First-principles data

According to r²SCAN+rVV10, the reaction Mo(CO)6 → Mo(CO)5* + CO* at a full inhibitor layer of benzenethiol (bound by PhSH → C6H5S* + ½ H2; 2.8 per nm²), less one molecule per cell, on clean TiN(100) surface (lateral cell area: 1.78 nm²) (remark: not checked against measurements; the inhibitors move aside, over an unknown barrier) has a transition-state energy (relative to the separated reactants) of -0.03 eV, a shift of the transition-state energy by the inhibitor (inhibited less uninhibited surface, each at its best site) of 1.06 eV and a reaction energy (from the separated reactants to the adsorbed products) of -0.98 eV. At the rev-vdW-DF2//r²SCAN+rVV10 level, the reaction C2H3O2* + HCl → AcOH + Cl* at a full inhibitor layer of acetic acid (bound by AcOH + OH* → C2H3O2* + H2O; 0.7 per nm²) on methylated amorphous SiO2 with 2.8 Si-CH3/nm² and 1.4 OH/nm² (model of SiOCH) (lateral cell area: 1.45 nm²) (remark: r2SCAN+rVV10 missed its lab check on layers' densities and losses; a higher saddle may lie on the way; one patch of a glass that a learned potential made; the saddle covers only part of the step; the slab may have a lower form) shows an activation barrier (from the adsorbed state) of 0.64 eV and a transition-state energy (relative to the separated reactants) of 0.29 eV. According to r²SCAN+rVV10, tetrakis(dimethylamido)hafnium adsorbed on a full inhibitor layer of aniline (bound by aniline → C6H6N* + H*; 1.7 per nm²) on HfO2 (amorphous, bare surface) (lateral cell area: 1.19 nm²) (remark: not checked against measurements; one patch of a glass that a learned potential made) has a molecular adsorption energy (negative if bound) of -1.80 eV. According to RPBE//r²SCAN+rVV10, the reaction C6H13F3NSi* → C3H4F3* + C3H9NSi* at a full inhibitor layer of (dimethylamino)dimethyl(3,3,3-trifluoropropyl)silane (bound by SiMe2(C2H4CF3)(NMe2) → SiC6H13NF3* + CH3*; 1.3 per nm²) on clean (110) surface of tungsten (lateral cell area: 1.48 nm²) (remark: r2SCAN+rVV10 missed its lab check on layers' densities and losses) has an activation barrier of 0.76 eV. At the transition-state theory on r²SCAN+rVV10 level, tricarbonyl(trimethylenemethane)ruthenium adsorbed on a full inhibitor layer of 1-hexene (bound by BuCHCH2 → C6H11* + ½ H2; 4.4 per nm²), less one molecule per cell, on clean (0001) surface of ruthenium (in-plane cell area 1.57 nm², pressure of the gas 10 Pa) (remark: not checked against measurements; it binds more strongly between the inhibitors; rates may be too high at low temperature; with estimated vibrations) shows a log10 of the equilibrium fractional coverage by the intact molecule, ignoring reactions (250 °C) of -5.0. According to transition-state theory on rev-vdW-DF2//r²SCAN+rVV10, the reaction Ru(EtCp)(dmpd) → C14H19Ru* + H* (by C-H scission; Ru(EtCp)(dmpd) = (2,4-dimethylpentadienyl)(ethylcyclopentadienyl)ruthenium) at a full inhibitor layer of butanethiol (bound by BuSH → C4H9S* + ½ H2; 6.1 per nm²), less one molecule per cell, on bare Cu(111) (1.48 nm² cell, gas at 10 Pa) (remark: not checked against measurements; a product has no bond to the surface, and might desorb; an unconfirmed saddle; with estimated vibrations) has a log10 of the reverse rate constant in s⁻¹ (250 °C) of -5.5.